First-principles data

Rb3CePu2S6 (C2/m, No. 12) by r2SCAN+rVV10 shifted to the HSE06 gap → refractive index at 589 nm in a direction 4° from the a axis 2.21
Cu2ZnSnSe3S (P1), Mn on Sn's site, in the growth that favours it most by r2SCAN with HSE06 band edges (remark: further charges may be stable) → formation energy (EF = Eg/2) 1.36 eV